Simulation summary

compound; symmetry; case; functional; remark; result
In2Si2O7; Fd-3m; lithium replacing silicon (Li_Si), substitution level 1/8; PBEsol; -; "total spin magnetic moment of the cell 3 μ_B; largest atomic spin magnetic moment 0.222 μ_B"
TiCu2; Fd-3m; Ta substituting for Ti, 1 in 8; MVS; -; "density of states within about 0.4 eV of the Fermi energy 0.755 states/eV per atom; near-E_F spin polarization 12.85 %; largest atomic spin magnetic moment 1.243 μ_B"
Mg2Cd2S3Se; R3m; gold replacing cadmium (Au_Cd) (next to 1 S and 3 Se), substitution level 1/8; r²SCAN+rVV10; doubtful: the moment doesn't fit the electron count, so bands are partly filled on this k-mesh; "calculated largest E_g near the Fermi energy 1.207 eV; calculated electronic gap between occupied and empty levels 0.000 eV"
Sr2RhNi3Sb4; P-4m2; neutral nickel vacancy (V_Ni) (4-fold site), 30-atom simulation cell; BEEF-vdW; -; density of states within about 0.4 eV of the Fermi energy 0.611 states/eV per atom
BaAl2Sn2; P4/nmm; -; PET-OMAD-S (machine-learned potential); -; volume 27 Å^3/atom
Mn3Si; Fm-3m; Sn substituting for Mn (next to 8 Mn), 1 in 24; PBEsol; doubtful; "density of states within about 0.4 eV of the Fermi energy 0.999 states/eV per atom; near-E_F spin polarization 64.41 %; total spin magnetic moment of the cell 5.506 μ_B; largest atomic spin magnetic moment 2.341 μ_B"
Rh2Ni; Pmmn; -; r²SCAN+rVV10; -; E_form 0.0 eV per atom
Sn4SbP2; R-3m; bismuth replacing tin (Bi_Sn) (6-fold site), substitution level 1/16; HSE06; doubtful: it includes the strain energy of another functional's geometry; substitutional energy 0.1 eV